Simulation summary

transition state for the gas-phase ligand-exchange reaction MoCl$_4$ + GeH$_4$ → MoHCl$_3$ + GeH$_3$Cl, reaction in the triplet state | ωB97X-D3(BJ) | Ge-Cl distance (forming bond) 2.57 Å | Ge-Cl Mayer bond order (forming bond) 0.38